Computed values

r²SCAN gives Zr substituting for Sn in Sn6SiO8 [I-4m2] (1 in 12) (remark: doubtful) a total magnetic moment per cell of 0.446 μ_B and a max. atomic spin moment m_s of 0.037 μ_B.
MACE-MPA-0 (machine-learned potential) predicts that P substituting for S (next to 3 Cu and 1 Ge) in Cu2GeS3 [Imm2] (1 in 15) has a substitution energy E_sub of 0.66 eV.
GGA-PBEsol gives the (010) surface of NaSnF2Br [P21/m] (8.1 Å film) a calculated smallest direct gap of 3.309 eV.
r2SCAN+D3(BJ)-ATM predicts that a (100)-oriented CdZn4S2Se3 surface [Imm2] (thickness t = 7.9 Å) (remark: doubtful: it includes the strain energy of another functional's geometry) has a surface formation energy of 0.53 J/m².
DFT-LDA predicts that Ag2SbAsSe2 [Pmn21] (remark: doubtful: it includes the strain energy of another functional's geometry) has a mixing energy relative to AgSbSe and AgAsSe in the Pnma structure of -3.458 meV/atom.
r²SCAN gives a (101)-oriented BaIn2Te4 surface [P4/nbm] (thickness t = 13.6 Å) a surface formation energy of 0.42 J/m².
r2SCAN+rVV10 gives ScGa11Ge6O30 [P1] (remark: doubtful: it includes the strain energy of another functional's geometry) a mixing energy relative to Sc2GeO5 and Ga2GeO5 in the C2/c structure of 7.754 meV/atom.
GGA-PBEsol gives La-site Y in LaTiPO [P4/nmm] (1 of 8 replaced) a mean density of states in a window of roughly ±0.4 eV centred on E_F of 0.498 states/eV per atom.
GGA-PBEsol gives Li substituting for Sn in RhSn2 [I4/mcm] (1 in 16) a mean density of states in a window of roughly ±0.4 eV centred on E_F of 0.416 states/eV per atom.
r²SCAN gives a (0001) film of V4Mo (about 9 Å thick ({111} on the underlying cubic axes), with Ta for the outermost V) a mean density of states in a window of roughly ±0.2 eV centred on E_F of 1.435 states/eV per atom.
r²SCAN gives a (0001)-oriented Mg2In3 surface [R-3m] (thickness t = 12.2 Å) a calculated bandgap energy of 0.00 eV.
r²SCAN predicts that a (100)-oriented Zr2PdSi2 surface [Immm] (thickness t = 7.6 Å) has an average nearest-neighbor distance of 2.548 Å, a slab thickness between the outermost nuclei of 5.792 Å and a shortest interatomic distance of 2.372 Å.
HSE12s gives Nb2CN [Cmc21] a calculated bandgap energy of 0.00 eV.
r²SCAN gives Zn substituting for Cu in Ba2CuO3 [Immm] (1 in 5) a mean density of states in a window of roughly ±0.4 eV centred on E_F of 0.137 states/eV per atom.
BEEF-vdW predicts that Se-site As in Cu2InSeS2 [Cc] (1 of 6 replaced) (remark: doubtful: it includes the strain energy of another functional's geometry) has a substitution energy E_sub of 0.99 eV.
r2SCAN+rVV10 predicts that trinickel silicide (Ni3Si) [Pm-3m] has a volume per atom of 10.3 Å^3/atom.
TM predicts that Ti2Cr2Al7Ga5 [I-42m] (remark: doubtful: it includes the strain energy of another functional's geometry) has an enthalpy of formation of -0.31 eV/atom.
GGA-PBEsol gives a neutral Pd vacancy defect (site 5 of 5) in Sc3Pd12Sb [P4/mmm] (32-site supercell, all Δμ = 0 relative to the elemental phases) an energy of formation of 1.47 eV.
r2SCAN+rVV10 predicts that Rh-site Fe in NbRhNi8Al2 [P4/mmm] (1 of 4 replaced) has a mean density of states in a window of roughly ±0.4 eV centred on E_F of 0.580 states/eV per atom, a DOS spin polarization near E_F of -42.96 %, a total magnetic moment per cell of 7.776 μ_B and a max. atomic spin moment m_s of 2.104 μ_B.
HISS predicts that a neutral Al-on-Ru antisite defect (site 1 of 2) in Ru3RhAl4 [I4/mmm] (40 atoms per supercell) has a mean density of states in a window of roughly ±0.4 eV centred on E_F of 0.270 states/eV per atom.
MACE-MPA-0 (machine-learned potential) gives Pd4Cu3In2 [C2/m] an enthalpy of formation of -0.32 eV/atom.
MGGAC gives the (001) surface of AuSbS2 [P-1] (11.9 Å film) an IP of 6.00 eV.
HSE gives a (001)-oriented FeSeS surface [P213] (thickness t = 11.0 Å) an electron affinity of 3.42 eV.
DFT-LDA gives Ga2Al5N7 [C2/m] (remark: doubtful: it includes the strain energy of another functional's geometry) an enthalpy of formation of -1.21 eV/atom.
rVV10 gives In substituting for Pb (5-fold site) in Pb3CdS4 [Imm2] (1 in 9) (remark: doubtful: the moment doesn't fit the electron count, so bands are partly filled on this k-mesh) a calculated maximum gap around the Fermi energy of 0.461 eV and a calculated HOMO-LUMO gap of 0.000 eV.
DFT-LDA predicts that a (100)-oriented Co4Ni5 surface [I4/mmm] (thickness t = 11.0 Å) has a work function φ of 4.55 eV.
vdW-DF-cx gives CrIrNi [P21/m] a calculated bandgap energy of 0.00 eV.
SG4 predicts that a (100)-oriented LaRuGe3 surface [I4mm] (thickness t = 8.8 Å) has a mean density of states in a window of roughly ±0.2 eV centred on E_F of 0.507 states/eV per atom.
MACE-MPA-0 (machine-learned potential) gives a neutral Te-on-P antisite in UPTe [I4/mmm] (30-atom cell, from the pure elements) an energy of formation of 0.71 eV.
r²SCAN gives a (010)-oriented film of FePd5 (~11 Å thick, outermost Pd replaced by Pt) a work function φ of 5.36 eV.
r²SCAN predicts that Pd-site Ga (11-fold site) in Pd2Ge [P31m] (1 of 18 replaced) has a substitution energy E_sub of 0.86 eV.
vdW-DF3-opt2 gives Rh substituting for Co in CaCo2In9 [P6/mmm] (1 in 6) a mean density of states in a window of roughly ±0.4 eV centred on E_F of 0.386 states/eV per atom.